Calculated properties

Task: estimate the r²SCAN result for cubic Ni4MnTa in F-43m (remark: metallic, and in good metals electrons carry most of the heat).
Answer: bulk-to-shear modulus ratio 1.78, longitudinal speed of sound 5.93 km/s, transverse speed of sound 3.36 km/s, Debye velocity 3.74 km/s, θ_Debye 485 K and minimum lattice thermal conductivity κ_min 1.3 W/m·K

Q: What does r²SCAN give for tetragonal GaPd6Cr in P4/mmm (remark: metallic, and in good metals electrons carry most of the heat)?
A: The bulk-to-shear modulus ratio is 3.28, the longitudinal speed of sound is 4.74 km/s, the transverse speed of sound is 2.21 km/s, the Debye velocity is 2.48 km/s, the θ_Debye is 302 K and the minimum lattice thermal conductivity κ_min is 0.85 W/m·K.

Q: What does r²SCAN give for tetragonal SnAl2Ru3 in P4/mmm (remark: metallic, and in good metals electrons carry most of the heat)?
A: The bulk-to-shear modulus ratio is 1.93, the longitudinal speed of sound is 6.28 km/s, the transverse speed of sound is 3.48 km/s, the Debye velocity is 3.87 km/s, the θ_Debye is 475 K and the minimum lattice thermal conductivity κ_min is 1.3 W/m·K.

Task: estimate the r²SCAN result for Cu2CdSiSe4 in I-42m.
Answer: bulk-to-shear modulus ratio 2.58, longitudinal speed of sound 4.35 km/s, transverse speed of sound 2.20 km/s, Debye velocity 2.46 km/s, θ_Debye 260 K and minimum lattice thermal conductivity κ_min 0.61 W/m·K